Computed values

We ran PBE on Ca_Tl in TlBiTe₂ (R3̄m) (substitution level 1/7) and found that its unit-cell edge length a is 4.610 Å, its c-axis length is 23.66 Å, its mean distance between the dopant and its 6 nearest neighbours is 3.304 Å and its per-atom volume change ΔV/V0 is -0.977 %.

We ran PBEsol on a slab model of the (110) surface of HfSnS₄ (t_film ≈ 8 Å, surface ∥ parent {100}_cubic) and found that its CBM depth below vacuum is 5.29 eV.